body-centered cubic silver phosphate
functional: DD-r2SCANH with spin-orbit coupling
calculated band gap: 2.73 eV

SnGa4In2ZnN8 (space group P-4)
functional: G0W0 with spin-orbit coupling
calculated band gap: 1.54 eV

Zn8Ge6IrNbO24 (space group P-1)
functional: r2SCANh
calculated band gap: 1.84 eV

Zn8RbCsSb2Te6O32 (space group P-1)
functional: DFT-HSE06
calculated band gap: 2.67 eV

VInSrO5 (space group C2/c)
functional: DFT-HSE06
calculated band gap: 4.10 eV

calcium-ferrite-type CaGa2O4
functional: DFT-HSE06
calculated band gap: 5.04 eV

CaCu16Be7Ge8Te32 (space group P-4)
functional: HSEsol
calculated band gap: 0.78 eV

Zn11Ni8CaGe4 (space group Imm2)
functional: r2SCAN+rVV10
calculated band gap: 0.00 eV